Simulation summary

## As₅P₃ in No. 156, uniaxial [112̄0] strain of +1%
rVV10 results
lowest optical-branch frequency at the BZ center (negative for an imaginary mode): 77.79 1/cm

## Al4PAs2Sb in I-42m
PBEsol results
lowest optical-branch frequency at the BZ center (negative for an imaginary mode): 84.29 1/cm

## ScMgSe₂ in No. 123
PBEsol results
lowest optical-branch frequency at the BZ center (negative for an imaginary mode): 76.82 1/cm

## NbMoSe2Te2 in P3m1
rVV10 results
lowest optical-branch frequency at the BZ center (negative for an imaginary mode): 19.64 1/cm

## AlInPSb in No. 25
B3LYP results
lowest optical-branch frequency at the BZ center (negative for an imaginary mode): 41.34 1/cm

## PdCaF₆ in No. 225
HSE12s results
lowest optical-branch frequency at the BZ center (negative for an imaginary mode): -38.15 1/cm

## AlBa₂Si₃ in No. 44
PET-OMat-S (machine-learned potential) results
lowest optical-branch frequency at the BZ center (negative for an imaginary mode): 91.57 1/cm

## Sn₂Pd₂Ba in No. 12, +2.4% axial strain along [100] at fixed cross-section
MACE-MPA-0 (machine-learned potential) results
lowest optical-branch frequency at the BZ center (negative for an imaginary mode): 54.10 1/cm

## Mg₄CsPAs₂ in No. 123, external pressure of 3 GPa
r2SCAN results
lowest optical-branch frequency at the BZ center (negative for an imaginary mode): 59.84 1/cm
mean high-frequency relative permittivity: 6.500
polarization-averaged long-wavelength refractive index: 2.549

## Ni₃MgS₄ in No. 215, strained +1.5% in shear between [001] and [110]
PET-OMat-S (machine-learned potential) results
lowest optical-branch frequency at the BZ center (negative for an imaginary mode): 90.50 1/cm

## CdNa₂Br₄ in No. 65
r2SCAN results
lowest optical-branch frequency at the BZ center (negative for an imaginary mode): 52.48 1/cm
mean high-frequency relative permittivity: 2.995
polarization-averaged long-wavelength refractive index: 1.731

## LiSbAs₂ in No. 122
r2SCAN results
lowest optical-branch frequency at the BZ center (negative for an imaginary mode): 46.96 1/cm

## BiLuO₂S in No. 156
r2SCAN results
lowest optical-branch frequency at the BZ center (negative for an imaginary mode): 78.87 1/cm
orientation-averaged phonon thermal conductivity at room temperature: 5.203 W/m·K
lattice thermal conductivity κ⊥ (normal to c) at room temperature: 5.422 W/m·K
lattice thermal conductivity in the c direction at room temperature: 4.765 W/m·K
κl,avg (300 K, no isotope scattering): 5.207 W/m·K

## Al₃In₂P₅ in No. 119
PET-MAD-S 1.6 (machine-learned potential) results
lowest optical-branch frequency at the BZ center (negative for an imaginary mode): 61.59 1/cm

## 15R-ZnS in R3m, -4.5% uniaxial strain along [1-100], other dimensions held
PBEsol results
lowest optical-branch frequency at the BZ center (negative for an imaginary mode): 45.00 1/cm
mean high-frequency relative permittivity: 6.074
polarization-averaged long-wavelength refractive index: 2.464
experiment: unstrained ZnS (sphalerite, F-43m): electronic permittivity = 5.2; unstrained ZnS (zincblende, F-43m): refractive index = 2.26 (at 3000 nm)

## Ge₅Si₃ in No. 38
HSE06 results
lowest optical-branch frequency at the BZ center (negative for an imaginary mode): 72.67 1/cm

## Lu₄Ba₃O₉ in No. 155, strained +1.8% in shear between [112̄0] and [11̄00]
PBEsol results
lowest optical-branch frequency at the BZ center (negative for an imaginary mode): 17.81 1/cm
mean high-frequency relative permittivity: 4.421
polarization-averaged long-wavelength refractive index: 2.103

## Ag2InGaS4 in I-4
r2SCAN results
lowest optical-branch frequency at the BZ center (negative for an imaginary mode): 32.31 1/cm
orientation-averaged phonon thermal conductivity at room temperature: 0.982 W/m·K
lattice thermal conductivity κ⊥ (normal to c) at room temperature: 1.011 W/m·K
lattice thermal conductivity in the c direction at room temperature: 0.925 W/m·K
κl,avg (300 K, no isotope scattering): 0.985 W/m·K

## CuAlSe₂ (copper aluminum diselenide) in No. 6, external pressure of 0.5 GPa
LDA results
lowest optical-branch frequency at the BZ center (negative for an imaginary mode): 58.53 1/cm

## CaMgO₂ in No. 166
r2SCAN results
lowest optical-branch frequency at the BZ center (negative for an imaginary mode): 211.1 1/cm
mean high-frequency relative permittivity: 3.384
polarization-averaged long-wavelength refractive index: 1.839
optical birefringence (extraordinary minus ordinary): -0.002

## Ni₂PdVGe₂ in No. 99
r2SCAN results
lowest optical-branch frequency at the BZ center (negative for an imaginary mode): 97.05 1/cm

## ZnCdRb₂P₂ in No. 187
PBEsol results
lowest optical-branch frequency at the BZ center (negative for an imaginary mode): 49.36 1/cm
orientation-averaged phonon thermal conductivity at room temperature: 1.060 W/m·K
lattice thermal conductivity κ⊥ (normal to c) at room temperature: 1.344 W/m·K
lattice thermal conductivity in the c direction at room temperature: 0.493 W/m·K
κl,avg (300 K, no isotope scattering): 1.066 W/m·K

## CuNiY₂C in No. 123
PBEsol results
lowest optical-branch frequency at the BZ center (negative for an imaginary mode): 56.79 1/cm
phonon-limited basal-plane resistivity at room temperature: 33.07 micro-ohm cm
phonon-limited resistivity along the c axis at room temperature: 14.85 micro-ohm cm
λep: 0.394
electron MFP at room temperature: 5.324 nm

## ScAlN2 in R-3m, -0.8% uniaxial strain along [11-20]
r2SCAN results
lowest optical-branch frequency at the BZ center (negative for an imaginary mode): 219.7 1/cm
orientation-averaged phonon thermal conductivity at room temperature: 28.18 W/m·K
lattice thermal conductivity κ⊥ (normal to c) at room temperature: 27.77 W/m·K
lattice thermal conductivity in the c direction at room temperature: 29.00 W/m·K
κl,avg (300 K, no isotope scattering): 28.18 W/m·K

## In₂RbCsO₂ in No. 8
r2SCAN results
lowest optical-branch frequency at the BZ center (negative for an imaginary mode): 49.79 1/cm
mean high-frequency relative permittivity: 5.048
polarization-averaged long-wavelength refractive index: 2.247

## LuMoN3 in Cmcm, on the lattice of BiMoN3
PBEsol results
lowest optical-branch frequency at the BZ center (negative for an imaginary mode): 66.20 1/cm

## BaSrPCl in No. 156
PET-OMAD-S+D3(BJ) (machine-learned potential) results
lowest optical-branch frequency at the BZ center (negative for an imaginary mode): 76.44 1/cm

## SnBa₂Te₃ in No. 164
PBEsol results
lowest optical-branch frequency at the BZ center (negative for an imaginary mode): 41.95 1/cm
orientation-averaged phonon thermal conductivity at room temperature: 1.503 W/m·K
lattice thermal conductivity κ⊥ (normal to c) at room temperature: 1.406 W/m·K
lattice thermal conductivity in the c direction at room temperature: 1.696 W/m·K
κl,avg (300 K, no isotope scattering): 1.510 W/m·K
mean high-frequency relative permittivity: 9.507

## O (oxygen) in No. 136, external pressure of 4.5 GPa
HSE06+D3 results
remark: doubtful: two programs disagree under rVV10
lowest optical-branch frequency at the BZ center (negative for an imaginary mode): 62.39 1/cm

## CuCaF₆ in No. 148, biaxially strained by +1.6% in the (0001) plane, cell otherwise fixed
SevenNet-l3i5 (machine-learned potential) results
lowest optical-branch frequency at the BZ center (negative for an imaginary mode): 87.60 1/cm

## CrNb₃ in No. 123
SevenNet-l3i5 (machine-learned potential) results
lowest optical-branch frequency at the BZ center (negative for an imaginary mode): 73.34 1/cm

## BeCs₄Sb₂ in No. 166, constrained to the Cs₄BeAs₂ lattice
PBEsol results
lowest optical-branch frequency at the BZ center (negative for an imaginary mode): 17.85 1/cm
mean high-frequency relative permittivity: 5.711
polarization-averaged long-wavelength refractive index: 2.390